According to PET-OMat-S (machine-learned potential), YCuAg (Cmcm) has a volume of 20 Å³/atom.
According to GGA-PBEsol, In2O3 (indium oxide) (Pnnm, no. 58) has a lowest ω_opt(Γ) (< 0 if imaginary) of -122.5 1/cm.
At the MACE-MPA-0 (machine-learned potential) level, In2Cu3Mg (P-3m1, no. 164) shows a volume of 17 Å³/atom.
According to r²SCAN, zincblende magnesium selenide (F-43m, no. 216) has a mean κ_lat (T = 300 K) of 27.43 W m⁻¹ K⁻¹ and a Tr(κ_L)/3 at 300 K with zero isotopic mass variance of 30.45 W m⁻¹ K⁻¹.
According to GGA-PBEsol, Y2In2GaN5 (R-3m) (-2.25% biaxial strain in the (10-10) plane) has a lowest ω_opt(Γ) (< 0 if imaginary) of 47.78 1/cm.
At the HSE level, Al4P3N (Pm-3m) shows a bulk modulus B_0 of 133 GPa.
At the PET-OMat-S (machine-learned potential) level, Nb4AsP3 (C2, no. 5) (-1.5% biaxial strain in the (001) plane) shows a ΔE vs. the undeformed cell of 9.667 meV/atom and a mean in-plane stress σ_∥ (positive = tensile) of -6.414 GPa.
At the r2SCAN+D3(BJ) level, RbInSbH (P3m1) shows an effective mass of electrons of 0.09 m₀.
According to r²SCAN, RhAuO2 (R-3m, no. 166) has an orientationally averaged effective hole mass (harmonic average) of 2.180 m₀, a Voigt–Reuss–Hill shear modulus of 50.79 GPa, an isotropic Young's modulus in the Voigt–Reuss–Hill (VRH) scheme of 139.8 GPa, a single-crystal elastic constant C11 of 251.6 GPa, a single-crystal elastic constant C12 of 118.0 GPa and a single-crystal elastic constant C13 of 156.6 GPa.
At the r²SCAN level, ReKCl6 (R-3, no. 148) shows a calculated E_gap of 0.0 eV.
According to MACE-MPA-0 (machine-learned potential), AlZr4 (I4/m, no. 87) has a volume of 21 Å³/atom.
According to SevenNet-l3i5 (machine-learned potential), Cu4Zr6TiSc (I4mm, no. 107) (+2.4% biaxial strain in the (001) plane) has a lowest ω_opt(Γ) (< 0 if imaginary) of 44.23 1/cm.